## orthorhombic Co3P2Y (Pmmn, No. 59)
r²SCAN results
net magnetic moment: 0.19 μB per atom

## monoclinic F14Fe3Na5 (P2_1/c, No. 14)
r2SCAN+U results
net magnetic moment: 0.23 μB per atom
measured: F14Fe3Na5 (chiolite type): saturation moment per atom 0.226 μB

## cubic AgF6K2Na (Fm-3m, No. 225)
r²SCAN results
net magnetic moment: 0.00 μB per atom

## Sc3Al (P63/mmc)
r²SCAN results
net magnetic moment: 0.41 μB per atom

## Ta2MoFe (P4/mmm)
r²SCAN results
net magnetic moment: 0.00 μB per atom

## monoclinic CF5MnO3Sr2 (P2_1/c, No. 14)
r2SCAN+U results
net magnetic moment: 0.33 μB per atom

## tetragonal BiMnO4 (I4_1md, No. 109)
r2SCAN+U results
net magnetic moment: 0.65 μB per atom

## RbLiMnCl4 (P21/m)
r2SCAN+U+rVV10 results
net magnetic moment: 0.00 μB per atom

## CoPtB (Fdd2)
r²SCAN results
net magnetic moment: 0.25 μB per atom

## La20Cr8C12Te7 (Fm-3m)
r²SCAN results
net magnetic moment: 0.00 μB per atom

## hexagonal PPuRh (P6_3/mmc, No. 194)
r²SCAN results
net magnetic moment: 0.00 μB per atom

## monoclinic K4O4Rh (C2/m, No. 12)
r²SCAN results
net magnetic moment: 0.00 μB per atom

## Cr3NiB3 (Cmcm)
r²SCAN results
net magnetic moment: 0.00 μB per atom

## rhombohedral Am3O3S (R-3, No. 148)
r²SCAN results
net magnetic moment: 2.71 μB per atom

## cubic Ba2BiO6Rh (Fm-3m, No. 225)
r²SCAN results
net magnetic moment: 0.19 μB per atom

## Rb3Sr2USe6 (C2/m)
r2SCAN+rVV10 results
net magnetic moment: 0.00 μB per atom